Task: estimate the r2SCAN on r2SCAN+rVV10 geometries result for a surface Si atom (bonded to 4 Si; level with the surface's top heavy atom; one of 3 alike) of bare Si(111), with adatoms and rest atoms (2×2) (remark: the real surface's full reconstruction is left out).
Answer: Si Bader charge (ground state) 0.11 e and net Bader charge of the core-ionized silicon atom, core-hole charge included -0.67 e

Q: What does r2SCAN on r2SCAN+rVV10 geometries give for a Si atom (bonded to 3 C and Cl) of intact adsorbed SiMe3Cl on clean (010)-oriented NiSi surface (Pnma convention, b shorter than a and c) (adsorbed at a surface density of 0.89 × 10¹⁴ per cm²) (remark: the thin slab distorts; the surface is metastable, as it has a lower form; at best metastable, as a reacted form is lower; the hole is probably overscreened in this small cell)?
A: The net Bader charge of the core-ionized silicon atom, core-hole charge included is 1.77 e and the extra electrons in the adsorbate's Bader volumes with the core hole relative to the ground state (overestimate of charge transfer) is 0.45.

Task: estimate the r2SCAN result for the complex formed by a vacancy on the O sublattice and a Mg substitutional on Si in α-quartz silica (P3221) (charge state 0).
Answer: Bader effective charge of an individual Si atom at a distance of 2.3 Å from the defect center 3.21 e, ⟨q_Bader⟩ over 2 O atoms at 2.3 Å from the defect centre -1.60 e, Bader effective charge of an individual O atom at a distance of 2.5 Å from the defect center -1.62 e, Bader effective charge of an individual O atom at a distance of 2.7 Å from the defect center -1.58 e, Bader effective charge of an individual O atom at a distance of 3.3 Å from the defect center -1.59 e and Bader effective charge of an individual Si atom at a distance of 3.3 Å from the defect center 3.23 e

Q: What does r2SCAN give for Ge on Si's site next to a vacancy of N in beta-Si3N4 (P63/m) (charge -3, on the N site with 3 Si at 1.73 to 1.74 Å)?
A: The Bader effective charge of an individual Si atom at a distance of 3.2 Å from the defect center is 3.09 e, the ⟨q_Bader⟩ over 2 N atoms at 3.3 Å from the defect centre is -2.33 e, the Bader effective charge of an individual N atom at a distance of 3.5 Å from the defect center is -2.33 e, the ⟨q_Bader⟩ over 2 N atoms at 3.6 Å from the defect centre is -2.33 e and the Bader effective charge of an individual Si atom at a distance of 3.8 Å from the defect center is 3.09 e.

Task: estimate the r2SCAN result for the complex formed by an O interstitial defect and an O substitutional on C in 4H-silicon carbide (4H polytype, charge 0, on the C site with 4 Si at 1.89 Å, atom: Si with 1 O at 1.62 Å and 3 C at 1.85 to 1.90 Å, 1.6 Å from the defect).
Answer: net Bader charge on Si in the ground state 2.87 e and Si Bader charge variation ΔQ with respect to the perfect lattice 0.13 e